Simulation summary

With PBEsol ΔSCF on r²SCAN+rVV10 geometries, we obtain for a surface Ta atom (bonded to 5 N, and to O of the adsorbate; 0.7 Å below the adsorbate-free surface's top heavy atom; one of 2 alike) beside intact adsorbed W(CO)6 on bare cubic TaN(100), distorted (coverage 0.65 per nm²) (remark: its lab check passed, but had no case like this; the thin slab distorts; the surface is metastable, as it has a lower form; a lower magnetic state wasn't used; the slab is probably too thin, so it may be 0.4 eV off) a Ta 4f7/2 relative binding energy (substrate line set to zero) of 0.01 eV.
With ωB97M-V/SMD//B3LYP-D4, we obtain for the aqueous cleavage of the B-O bond of [BF3-OSiH3]⁻ (a cluster model of borosilicate glass) by water (helped by H3PO4) (direct mechanism with no adduct intermediate, 3 additional explicit waters, etchant concentration 1 mol/L) (remark: this method missed its lab check) an electronic energy change on forming the reactant complex from the isolated reactants of -43.8 kJ/mol, an electronic energy of the transition state relative to the separated reactants (B-O forms, B-O breaks and H transfer) of 71.4 kJ/mol and a ΔE_elec of the product complex vs. separated reactants of -36.2 kJ/mol.
Calculations on Mg on Al's site in θ-Al2O3 (C2/m) (charge +1, spin 1, on the Al site with 6 O at a mean 1.93 Å, about Cs symmetry, nucleus: Mg with 6 O at 1.94 to 2.12 Å, part of the defect, 2.11 Å from the atom with the most spin) with HSE (remark: the isotropic part lacks core polarization) yield an isotropic hyperfine constant a(²⁵Mg) of 1.87 MHz and a ²⁵Mg axial hyperfine parameter b (A∥ = a + 2b) of 0.12 MHz.
Calculations on an excess Ni atom in non-crystalline AlN (charge q = +1, average of all cells) with r²SCAN (remark: a learned potential made the glass) yield a Bader charge of Ni at the migration saddle point of 0.25 e, a net spin moment at the migration saddle point of 1 Bohr magnetons, a nearest-neighbour distance of Ni at the migration saddle point of 1.90 Å and a strain energy of the glass at the transition state of migration of 2.72 eV.
Calculations on monolayer TiOCl2 in the NbOI2 structure (relaxed from a polar initial structure) with HSE06 on r²SCAN+rVV10 geometries (remark: not checked against measurements; another form is lower than the polar one) yield a 2D in-plane polarization Pin of 211 pC/m and an effective charge per metal atom averaged over the polar displacement of 9.0 e.
Calculations on F_{O}–Mg_{Si} in α-quartz silica (P3221, No. 154) (energetically preferred configuration in each charge state) with HSE (remark: the supercell may bias an open shell's anisotropy; its two charges lie on unlike sites or axes; it may have changed its form; not checked against measurements) yield a (0/-1) charge transition level above the VBM at +2% biaxial strain in the (001) plane of 1.928 eV.
With HSE06 on r²SCAN geometries, we obtain for an O atom (bonded to 3 In and 1 Ga; 3.11 Å from the defect) at an O vacancy (charge 0; the missing O was bonded to 1 In and 2 Ga; nearest metals In at 1.5 Å, Ga at 1.6 Å, Ga at 2.4 Å, Zn at 2.7 Å and In at 3.4 Å) in a-In–Ga–Zn–O with cation ratio In:Ga:Zn = 3:1:1 (remark: such values missed their lab check; a learned potential made the glass) a ¹⁷O NMR quadrupolar coupling parameter C_Q of 3.85 MHz.
Calculations on an O atom (bonded to 4 In; 4.00 Å from the defect) at interstitial H (charge -1; as H on metal; nearest metals In at 1.8 Å, In at 2.0 Å, In at 3.1 Å, In at 3.2 Å and In at 3.2 Å) in amorphous In2O3 with r²SCAN (remark: such values missed their lab check; a learned potential made the glass; usually not the lowest form at this charge) yield a ¹⁷O NMR quadrupolar coupling parameter C_Q of 3.09 MHz and a quadrupole asymmetry parameter η of 0.64.
With HSE, we obtain for oxygen at an interstitial site near the junction of monoclinic-phase HfO2(001) and amorphous SiO2 (in m-HfO2, 0.1 Å from interface 1, coordinated to 1 O for q = +2 and 2 Si for q = -2) (remark: one site in one model; a metastable level; includes a wider rearrangement of the stack; the defect moves or rebonds away from this site; not converged with the cell's size; its depth differs with its charge; this method missed its lab check; includes rebonding) a mass-weighted displacement ΔQ between charge states +2 and +1 of 22.2 amu^½ Å.
Calculations on the reaction Si-O + H2S → Si-SH + H-O of one molecule with one Si-O bond in methyl-terminated OSG (SiCOH) with Me/Si ≈ 0.33 (Si30C10O55H30 cell) (one typical bond, r = 1.62 Å, θ(Si–O–Si) = 137°, nearest neighbors of attacked Si: 4 O, of leaving O: 2 Si) with PBE0-D3(BJ) on r²SCAN+rVV10 geometries (remark: the same calculation in r2SCAN+rVV10 missed its lab check on reaction energies; the glass is a bond-switching model; the attacked bond doesn't fully break) yield an energy of the product minus that of the free molecule plus the empty glass of 1.42 eV.
Calculations on a Ga atom (neighbours O at 1.84, 1.89 and 1.90 Å; H at 1.53 Å; nearest metal Zn at 2.83 Å; 1.53 Å from the defect) at an O vacancy holding one H (charge +1; as H on metal; the missing O was bonded to 3 Ga; nearest metals Ga at 1.7 Å, Ga at 2.7 Å, Ga at 2.8 Å, Ga at 3.1 Å and Ga at 3.4 Å) in Ga-Zn-O in the amorphous phase (Ga:Zn at. ratio 5:1) with HSE06 ΔSCF on r²SCAN geometries (remark: not checked against measurements; a learned potential made the glass; without the cell's charged background, about 0.2 eV higher per unit of positive charge) yield a Ga 2p core-level shift (CLS) from the mean Ga binding energy in the pristine film of -0.13 eV.
With optB88-vdW//rev-vdW-DF2, we obtain for the reaction Rh(hfac)(CO)2* → Rh(CO)2* + hfac* on Rh(211) precovered with 5.6 CH3 per nm² (1.78 nm² cell, hfac: hexafluoroacetylacetonate) (remark: the same calculation in rev-vdW-DF2 missed its lab check on clean surfaces' barriers; a lower path may have been missed; only an estimate, as no saddle converged; DFT didn't follow the whole path) an Ea from the adsorbed reactant of 0.81 eV and a transition-state energy relative to the gas-phase reactant of -1.01 eV.
With rev-vdW-DF2//r²SCAN+rVV10, we obtain for the removal of one surface atom as SiCl(g) on initially bare 4H-SiC(11-20), after adsorbing 3.7 HCl per nm² (1.07 nm² cell) (remark: not checked against measurements; an upper bound) an E_removal (easiest site found, any ligands from the surface) of 8.62 eV.
With r²SCAN, we obtain for iridium oxide (IrO2) (P42/mnm, No. 136) (rutile-type structure, uniaxial tension along [110], other stresses relaxed) (remark: not checked against measurements; in r2SCAN an instability sets in before the peak) a critical engineering strain εc at peak tensile stress of 16.3 %.
With r²SCAN+rVV10, we obtain for a surface Zr atom (bonded to 7 O, and to F of the adsorbate; 1.5 Å below the adsorbate-free surface's top heavy atom) beside intact adsorbed HF on hydroxylated m-ZrO2(-111) slab with 4.5 bridge-bonded OH per nm² of surface (surface concentration Γ = 0.75 nm⁻²) (remark: at best metastable, as a reacted form is lower) a d_min(Zr–O) of 2.13 Å, a max. Zr-O bond distance of 2.42 Å and a surface–adsorbate Zr–F bond length of 2.26 Å.
Calculations on an In atom (bonded to 6 O; 3.82 Å from the defect) at an O vacancy holding one H (charge +1; as H on metal; the missing O was bonded to 3 In; nearest metals In at 2.1 Å, In at 2.3 Å, In at 2.4 Å, Zn at 3.1 Å and In at 3.8 Å) in In-Zn-O in the amorphous phase (In:Zn at. ratio 5:1) with LAK on r²SCAN geometries (remark: such values missed their lab check, which had only other elements; a learned potential made the glass) yield a QCC C_Q for In-115 of 117 MHz.
Calculations on CH3C(CH)NH2(ads) on CoSi2(110) with Co/Si termination with rev-vdW-DF2 (remark: this method missed its lab check) yield a formation energy (gas-phase references: CH4, NH3, H2) of 1.97 eV.
With GGA-PBEsol, we obtain for a Mn_{i} center in rhombohedral lanthanum aluminate (R-3c, No. 167) (lowest-energy structure on the migration pathway) (remark: rough, as the host's stress is far from linear; a rival form or path lies close; the supercell may bias an open shell's anisotropy; not checked against measurements) a lowest principal value of the elastic dipole tensor for q = +2, EF = E_VBM (positive = expansive) of 14.3 eV, an elastic dipole P_mid (intermediate eigenvalue, positive for outward expansion of the crystal), charge +2, EF = VBM of 18.6 eV and a largest principal value of the elastic dipole tensor in charge state +2 with the Fermi level at the VBM (positive for lattice expansion) of 32.9 eV.
With rev-vdW-DF2, we obtain for the reaction (CH3)3CNH2* → CH3C(CH2)(CH3)NH2* + H* on Ir(111) precovered with 7.8 CO per nm² (1.03 nm² cell) (remark: this method missed its lab check on clean surfaces' barriers; the layer rearranges into a higher form than its reference, and a lower one may exist) an Ea from the adsorbed reactant of 1.15 eV, a transition-state energy relative to the gas-phase reactant of 0.32 eV and a coverage-induced shift of the transition-state energy from its clean-surface value, both relative to the gas phase of 1.26 eV.
Calculations on a free-standing 2.29 nm thick (110) film of OsSi (Pm-3m) (11 atomic layers, 300 K, current along [001]) with PBEsol on rescaled r²SCAN geometries (remark: not checked against measurements) yield a ballistic Landauer conductance per unit width at μ − EF = -0.2 eV of 20.1 G₀/nm, a ballistic Landauer conductance per unit width at μ − EF = -0.1 eV of 18.7 G₀/nm, a ballistic Landauer conductance per unit width at μ − EF = +0.1 eV of 16.2 G₀/nm and a ballistic Landauer conductance per unit width at μ − EF = +0.2 eV of 16.7 G₀/nm.
With RPBE on r²SCAN geometries, we obtain for vacancy-assisted Ga migration in dimolybdenum carbide (Mo2C) (Pbcn, No. 60) (on the Mo site, paired with a V_Mo, axes a < c < b) (remark: not checked against measurements) a solute–vacancy binding energy (positive = attractive) of 0.50 eV.
With r²SCAN ΔSCF on r²SCAN+rVV10 geometries, we obtain for a surface Zn atom (bonded to 2 O and F, and to 2 Cl of the adsorbate; 1.5 Å below the adsorbate-free surface's top heavy atom) beside reacted ZrCl4 (split into Cl3F2Zr (with F2 from the slab, on O and Zn) and Cl (on Zn)) on fluorinated hexagonal (wurtzite) ZnO(10-10) with a surface F density of 11.9 nm⁻² (surface concentration Γ = 0.75 nm⁻²) (remark: its lab check passed, but had no case like this; the surface is metastable, as it has a lower form; other products may be lower) a Zn 2p3/2 relative binding energy (substrate line set to zero) of 1.00 eV, a Zn 2p3/2 core-level shift excluding final-state screening, relative to the same line of the substrate of 0.69 eV and a final-state component of the Zn 2p3/2 CLS (referenced to the substrate line) of 0.31 eV.
Calculations on tetragonal HfO2:Se (P42/nmc), 3.12% anion-site substitution (Hf32O62Se2 supercell, cell shape and volume relaxed to zero stress) with LDA (remark: not checked against measurements; the tetragonal cell is distorted, and is tetragonal only on average) yield a shortest lattice parameter of the pseudocubic cell of 5.059 Å, a length of the middle pseudocubic axis of 5.082 Å and a pseudocubic long-axis length of 5.192 Å.
With ωB97M-V/C-PCM//B3LYP-D4, we obtain for HF/H3O⁺ attack on the Si-N bond of Si(NH2)2-NH in the cyclic Si3N4 model cluster Si(NH2)2NH(SiH2NH)3 in aqueous solution (3 additional explicit water molecules, 1 M preassociated etchant, associative pathway) (remark: this method missed its lab check; another path, with a much lower barrier, may be taken instead; ωB97M-V's Si-N barriers are far below those from measured etch rates) a Gibbs energy of activation at 25 °C taken as the largest increase from the reactants or any preceding minimum of 41.4 kJ/mol and a per-bond log10 TST rate (rate in s⁻¹) for 1 M preassociated etchant at T = 25 °C of 5.5.